First-principles data

Q: What does HSE06 give for interstitial H near the SiO₂/4H-SiC interfaces on both polar faces (model 3) (depth 3.1 Å in the amorphous SiO₂ from interface 1 with the Si-face (0001) 4H-SiC, bonds to 1 O when charged +1, to 1 Si when charged -1) (remark: one site in one model; a metastable level; its rebonding leaves an atom further out short of a bond; the defect moves or rebonds away from this site; this method missed its lab check; includes rebonding)?
A: The vertical transition level for charge 0 to -1 above the VBM of 4H-SiC is 3.28 eV, the E_relax after vertical transition (0 → -1) is 1.43 eV and the ΔQ between the relaxed geometries of charge states 0 and -1 is 10.2 amu^½ Å.